MACE-MPA-0+D3(BJ) (machine-learned potential) run on hexagonal Al1 Ga1 In2 S6 (space group P-6m2, no. 187) finished: elastic stiffness c44 = 38.98 GPa, Hill-averaged Poisson ratio = 0.343, polycrystalline longitudinal sound velocity = 5.664 km/s, speed of sound (shear waves, polycrystal) = 2.769 km/s, Θ_D (elastic) = 337.9 K
SevenNet-0 (machine-learned potential) run on tetragonal Al1 Ga1 N4 Sc2 (space group I4/mmm, no. 139), P = 6 GPa finished: mean atomic volume = 10 Å^3/atom